1. a-HfO2-coated a-InGaZn4O7, O vacancy with added 2 H (charge +4; 1.2 Å into the amorphous InGaZn4O7 from the interface; nearest its centre are O at 1.4 Å, H at 1.7 Å and Zn at 2.0 Å) in a stack: PBEsol on HSE06 geometries (remark: atoms' shifts narrowly missed their lab check; one small model of the interface; includes a wider rearrangement of the stack; the passivant doesn't stay bonded at the defect) defect-induced Zn 2p core-level binding-energy shift without final-state effects, for an individual atom 4.7 Å from the defect centre 0.65 eV
2. a-HfO2-coated a-InGaZnO4, O vacancy with added F (charge +1; 2.6 Å into the amorphous InGaZnO4 from the interface; nearest its centre are F at 0.0 Å, Ga at 1.9 Å and In at 2.3 Å) in a stack: PBEsol on HSE06 geometries (remark: atoms' shifts narrowly missed their lab check; one small model of the interface; includes a wider rearrangement of the stack) defect-induced Zn 2p core-level binding-energy shift without final-state effects, for an individual atom 3.5 Å from the defect centre 0.09 eV, defect-induced O 1s core-level binding-energy shift without final-state effects, for an individual atom 3.5 Å from the defect centre -0.45 eV, defect-induced Ga 2p core-level binding-energy shift without final-state effects, for an individual atom 3.5 Å from the defect centre 0.16 eV, defect-induced In 3d core-level binding-energy shift without final-state effects, for an individual atom 3.5 Å from the defect centre 0.17 eV
3. a-HfO2-coated a-In3GaZn2O8, O vacancy (charge +2; 1.6 Å into the amorphous In3GaZn2O8 from the interface; nearest its centre are Zn at 2.2 Å, O at 2.2 Å and O at 2.3 Å) in a stack: PBEsol on HSE06 geometries (remark: atoms' shifts narrowly missed their lab check; one small model of the interface; includes a wider rearrangement of the stack) defect-induced Zn 2p core-level binding-energy shift without final-state effects, for an individual atom 2.2 Å from the defect centre 0.79 eV, defect-induced O 1s core-level binding-energy shift without final-state effects, for an individual atom 2.2 Å from the defect centre 0.88 eV, defect-induced O 1s core-level binding-energy shift without final-state effects, for an individual atom 2.3 Å from the defect centre 0.92 eV, initial-state In 3d BE shift due to the defect for the atom with the lower of 2 distinct values 2.4 Å from its center 0.27 eV, defect-induced ΔEB(In 3d) (initial state, one atom 2.4 Å from the defect center, higher of 2 distinct values there) 0.64 eV, initial-state O 1s BE shift due to the defect for the atom with the lower of 2 distinct values 2.5 Å from its center 0.53 eV
4. model 2 of an amorphous SiO2 film on amorphous InGaZnO4, O vacancy with added 2 F (charge 0; 2.9 Å into the amorphous InGaZnO4 from the interface; nearest its centre are F at 1.1 Å, F at 1.3 Å and Ga at 2.0 Å) in a stack: PBEsol on HSE06 geometries (remark: atoms' shifts narrowly missed their lab check; one small model of the interface; includes a wider rearrangement of the stack) defect-induced Zn 2p core-level binding-energy shift without final-state effects, for an individual atom 3.0 Å from the defect centre -0.62 eV, defect-induced O 1s core-level binding-energy shift without final-state effects, for an individual atom 3.1 Å from the defect centre -0.90 eV, defect-induced In 3d core-level binding-energy shift without final-state effects, for an individual atom 3.2 Å from the defect centre 0.39 eV, defect-induced O 1s core-level binding-energy shift without final-state effects, for an individual atom 3.2 Å from the defect centre 0.17 eV, defect-induced O 1s core-level binding energy shift (initial-state approximation, single atom at 3.3 Å from the defect centre, 3rd highest in value of 3 groups there) -0.06 eV, defect-induced O 1s XPS binding energy shift in the initial-state approximation for an atom located 3.3 Å from the center of the defect, ranked 2nd of the 3 types there in descending order of value 0.00 eV